First-principles data

ωB97M-V/SMD//B3LYP-D4 run on aqueous cleavage of the Si-O bond of Si(OH)3-OAs(OH)2 (a cluster model of arsenic-doped oxide) by water (helped by NH3), 3 further explicit waters, etchant at 1 mol/L, associative path (remark: this method missed its lab check; the change with temperature is unreliable) finished: Gibbs energy barrier at 80 °C (largest rise from the reactants or any minimum reached first) = 76.6 kJ/mol, log10 of the Eyring rate per bond in s⁻¹ (80 °C, 1 mol/L of etchant) = 1.5
r2SCAN run on amorphous In-Ga oxide (In:Ga = 1:5), O atom (bonded to 2 In and 2 Ga; 2.69 Å from the defect) at an O vacancy holding two H (charge +2; as one H on metal and a hydroxyl; the missing O was bonded to 3 Ga; nearest metals Ga at 1.9 Å, Ga at 2.2 Å, Ga at 2.3 Å, In at 3.5 Å and Ga at 3.7 Å) (remark: such values missed their lab check; a learned potential made the glass) finished: quadrupole coupling C_Q of ¹⁷O = -1.95 MHz, field-gradient asymmetry η = 0.78
r2SCAN run on substitutional carbon defect (C_Si) near the Al2O3-on-SiC interface (4H polytype, (0001) plane), 0.6 Å into the 4H-SiC from interface 2, the C face, (000-1), of 4H-SiC against Al2O3, at a site bonded to 4 C (remark: one site in one model; shallow levels aren't counted; includes a wider rearrangement of the stack) finished: stable charge with the Fermi level at the VBM of 4H-SiC = 2 e, stable charge with the Fermi level at the CBM of 4H-SiC = -2 e
PBE0-D3(BJ)/SMD//B3LYP-D4 run on aqueous Sn(OH)2F-OSn(OH)3 + OH⁻ reaction (Sn–O cleavage, SnO2 cluster model), 3 further explicit waters, etchant at 1 mol/L, hydrolysis (remark: this method missed its lab check; the metal has fewer neighbors than in many solids, so may react far more easily than its film; the metal may hold too few waters; ωB97M-V's barriers on metals are below measured ones; forms with a further bridge, which can be much lower, were left out) finished: Gibbs energy barrier at 25 °C (largest rise from the reactants or any minimum reached first) = 42.9 kJ/mol, log10 of the Eyring rate per bond in s⁻¹ (25 °C, 1 mol/L of etchant) = 5.3
r2SCAN run on Ni2Si [Pnma], Be on the Si site (remark: not checked against measurements) finished: solution energy (against bulk Be and bulk Si) = 0.40 eV
transition-state theory on r²SCAN+rVV10 run on bare Pt(111) surface, reaction NH3 → NH2* + H* (dissociative adsorption), 1.07 nm² cell (remark: this method missed its lab check on barriers; its electronic state is in doubt) finished: log10 of the rate of crossing the barrier in s⁻¹ (from the gas at 1 Torr, per free site, 400 °C) = 2.5, log10 of the rate constant of crossing the barrier in s⁻¹ (from the adsorbed state, 100 °C) = -3.7, log10 of the rate constant of crossing the barrier in s⁻¹ (from the adsorbed state, 200 °C) = -0.3, log10 of the rate constant of crossing the barrier in s⁻¹ (from the adsorbed state, 300 °C) = 2.0, log10 of the rate constant of crossing the barrier in s⁻¹ (from the adsorbed state, 400 °C) = 3.6
rev-vdW-DF2 run on reaction Al(dmap)* → Al* + dmap* on Al/Cu-terminated θ-CuAl2(101), dmap: 1-dimethylamino-2-propoxide (remark: this method missed its lab check; the saddle has no imaginary mode on a rigid slab) finished: activation barrier from the adsorbed reactant = 1.07 eV
PBE0-D3(BJ)/SMD//B3LYP-D4 run on H2F3⁻-induced Si–O scission of Si(NH2)3-OSiH3 (SiON cluster model) in water, 3 further explicit waters, etchant at 1 mol/L, associative path (remark: this method missed its lab check) finished: Gibbs energy of the reactant complex relative to the separated reactants (25 °C) = -0.3 kJ/mol, Gibbs energy of the first transition state relative to the separated reactants (Si-F forms and H transfer, 25 °C) = 24.2 kJ/mol, Gibbs energy of the first intermediate relative to the separated reactants (adduct, 25 °C) = -38.8 kJ/mol, Gibbs energy of the second transition state relative to the separated reactants (2 H transfers, 25 °C) = -19.2 kJ/mol, Gibbs energy of the second intermediate relative to the separated reactants (adduct, 25 °C) = -45.9 kJ/mol, Gibbs energy of the third transition state relative to the separated reactants (Si-O forms and H transfer, 25 °C) = 1.2 kJ/mol
RPBE run on Cl substituting for Mo at the coincidence interface of tetragonal MoSi2(110) with Ru(0001), one solute atom per 1.24 nm², matched at 7:19 surface cells, rotated by 4.2°, Ru strained by 1.6% and 1.3% (remark: not checked against measurements; an idealized interface, with no sites tried inside the Ru) finished: segregation energy from a substitutional site in bulk MoSi2 (negative if bound) (most stable site) = -2.83 eV
r2SCAN run on amorphous oxide of In and Ga in the atomic ratio 1:1, O atom (bonded to 2 In and 1 Ga; 2.87 Å from the defect) at an O vacancy with one H 4.3 Å away (charge -1; as H on metal; the missing O was bonded to 1 In and 2 Ga; the metals nearest to the vacant site are Ga at 1.6 Å, Ga at 1.7 Å, In at 1.8 Å, Ga at 2.7 Å and Ga at 4.2 Å) (remark: not checked against measurements; a learned potential made the glass; metals trap two of the electrons, and in HSE06 such forms are almost never as stable as charge +1; without the cell's charged background, about 0.2 eV higher per unit of positive charge; with the core hole its sign may differ) finished: initial-state O 1s binding-energy shift (relative to its element's mean in the defect-free film) = -0.27 eV, initial-state O 1s binding-energy shift (relative to the same atom without the defect) = 0.15 eV
rev-vdW-DF2//r²SCAN+rVV10 run on otherwise hydrogen-covered (110) surface of silicon, reaction CH3* + H* → CH4(g) (recombinative desorption) at two top atoms that face each other across a trough (Si-CH3 and Ge-H), 1.25 nm² cell (remark: not checked against measurements) finished: reaction energy (to the separated products) = 1.66 eV, reaction energy (to the adsorbed products, before desorption) = 1.56 eV, desorption energy of the gaseous product = 0.11 eV
PBEsol at r²SCAN's lattice run on wurtzite GaN [P63mc], complex formed by Ca on the Ga site and Si on the Ga site, charge 0, C1 symmetry, local vibrational mode: the 2nd highest of 9, mainly a stretch of N-Si finished: harmonic wavenumber = 771 cm-1
optB88-vdW//rev-vdW-DF2 run on reaction Ir(C2H4)2(Cp)* → Ir(C2H4)2* + (Cp)* on Ir(211) precovered with 7.7 CO per nm², 1.82 nm² cell (remark: the same calculation in rev-vdW-DF2 missed its lab check on clean surfaces' barriers; the barrier may be too high, as the path starts above the reactants' lowest state; DFT didn't follow the whole path) finished: activation barrier from the adsorbed reactant = 2.67 eV, energy of the transition state relative to the gas-phase reactant = 0.93 eV
r²SCAN ΔSCF run on amorphous In-Zn oxide (In:Zn = 5:1), In atom (neighbours O at 2.10, 2.16, 2.17, 2.19 and 2.63 Å; H at 1.77 Å; nearest metal Zn at 3.24 Å; 1.77 Å from the defect) at interstitial H (charge -1; as H on metal; nearest metals In at 1.8 Å, Zn at 1.9 Å, In at 2.8 Å, Zn at 2.9 Å and In at 2.9 Å) (remark: not checked against measurements; a learned potential made the glass; usually not the lowest form at this charge; without the cell's charged background, about 0.2 eV higher per unit of positive charge) finished: core-level In 3d binding-energy shift (relative to its element's mean in the defect-free film) = -0.36 eV
r²SCAN on r²SCAN+rVV10 geometries run on non-crystalline La2Si2O7, reaction Si-O + NH3 → Si-NH2 + H-O of one molecule with one Si-O bond, at one 1.62 Å bond picked for a low transition state, with the attacked Si bonded to 4 O, and the leaving O to 1 Si and 2 La at angles of 85° and 125° to the bond (remark: the same calculation in r2SCAN+rVV10 missed its lab check on reaction energies; a learned potential made the glass; other bonds change too; the search is unsure in glasses with a metal) finished: reaction energy (from the free gas and the empty glass, negative if favourable) = 0.19 eV
LAK on r²SCAN geometries run on amorphous oxide of In and Ga in the atomic ratio 1:2, O atom (bonded to 1 In and 2 Ga; 2.80 Å from the defect) at an O vacancy (charge +2; the missing O was bonded to 1 In and 2 Ga; nearest metals Ga at 1.8 Å, In at 2.1 Å, Ga at 2.6 Å, Ga at 3.2 Å and In at 3.3 Å) (remark: such values missed their lab check; a learned potential made the glass; includes a lasting rearrangement of the glass) finished: quadrupole coupling C_Q of ¹⁷O = 5.12 MHz
rev-vdW-DF2//r²SCAN+rVV10 run on hydroxylated monoclinic HfO2(-111), with 2.3 terminal OH and 2.3 bridging OH per nm², reaction O-H* + Fe(iPr-amd)2 → O-Fe(iPr-amd)* + HiPr-amd (first ligand exchange; iPr-amd = N,N'-diisopropylacetamidinato), 1.31 nm² cell (remark: r2SCAN+rVV10 missed its lab check on barriers) finished: overall barrier (largest rise from any state to a later one, desorption included) = 0.89 eV
HSE06 ΔSCF on r²SCAN geometries run on amorphous oxide of In and Ga in the atomic ratio 2:1, hydroxyl's O at interstitial H (charge -1; with two electrons trapped on metals) (remark: a learned potential made the glass; without the cell's charged background, about 0.2 eV higher per unit of positive charge; most sites may ionize in a larger cell; some sites aren't minima in HSE06; some sites include a lasting rearrangement of the glass; most sites are probably less stable than at charge +1) finished: core-level O 1s binding-energy shift (relative to its element's mean in the defect-free film, mean over the 4 sites where it's bonded to 1 In and 1 Ga) = 1.29 eV
r²SCAN+rVV10 on rescaled rev-vdW-DF2 geometries run on Cl/ScSi(010) (Sc-terminated surface), axes c < a < b, 1.7 Cl atoms/nm², most stable site (remark: the same calculation in rev-vdW-DF2 missed its lab check on pure metals) finished: adsorption energy (Cl taken from gaseous HCl minus ½ H2, negative if exothermic) = -2.60 eV
r2SCAN run on CuAu-I ordered InGaAs2 [P-4m2], Si on Ga's site next to Zn on Ga's site, In and Ga in alternate (001) planes (the real alloy is mostly random), charge 0, Cs symmetry, local vibrational mode: the 3rd highest of 3 finished: harmonic wavenumber = 346 cm-1, harmonic wavenumber (64-site cell, one k-point) = 341 cm-1, harmonic wavenumber (³⁰Si in place of ²⁸Si at the defect's Si) = 337 cm-1
r2SCAN run on 2H-WSe2 [P63/mmc], O on Se's site next to P on Se's site, 2H polytype, at the measured lattice, charge -1, C3v symmetry, local vibrational mode: the 5th highest of 5, mostly of atoms other than the defect's O and P, in a phonon gap (remark: its lab check passed, but had no case like this) finished: harmonic wavenumber = 164 cm-1
HSE06 run on H_i near the SiO2/Si0.75Ge0.25(001) interface, Si0.75Ge0.25 coherently strained to Si, 0.6 Å into the amorphous SiO2 from interface 1, bonded to 1 Si at charge +1, bonded to 1 Si at charge -1 (remark: one site in one model; includes a wider rearrangement of the stack; its rebonding leaves an atom further out short of a bond; this method missed its lab check; includes rebonding) finished: vertical level above valence band of Si0.75Ge0.25 (charge 0 to +1) = 0.11 eV, relaxation energy after the vertical transition (charge 0 to +1) = 0.53 eV, mass-weighted displacement ΔQ between the charge states (+1/0) = 4.0 amu^½ Å
DD-RSH-CAM run on rhombohedral Bi2Te3, Nb on the Bi site (remark: a charge may not be stable; this method missed its lab check on levels) finished: zero phonon line (electron capture at charge +1) = 0.44 eV, relaxation energy (electron capture at charge +1) = 0.12 eV, emission peak if radiative (electron capture at charge +1) = 0.32 eV, emission width at 300 K (electron capture at charge +1) = 0.18 eV
r2SCAN run on Sr-doped tetragonal (P42/nmc) Hf0.25Zr0.75O2 with Sr on 6.25% of cation sites and compensating vacancies on 3.12% of O sites, stress-free, one quasi-random Zr23Hf7Sr2O62 cell (remark: the same calculation in r2SCAN+rVV10 missed its lab check; the tetragonal cell is distorted, and is tetragonal only on average; nearer to cubic than to tetragonal) finished: mean static permittivity (at fixed strain) = 32.7, lowest principal static permittivity (at fixed strain) = 27.7, middle principal static permittivity (at fixed strain) = 31.2, highest principal static permittivity (at fixed strain) = 39.4